Q: What does PET-MAD-S 1.6 (machine-learned potential) give for orthorhombic HfMoCN (space group #31)?
A: The shear modulus (Hill average) is 162.2 GPa, the Young's modulus (Hill average) is 408.4 GPa, the Poisson's ratio (Hill average) is 0.258, the longitudinal speed of sound in a polycrystal is 6.780 km/s, the transverse speed of sound in a polycrystal is 3.870 km/s and the elastic Debye temperature is 567.0 K.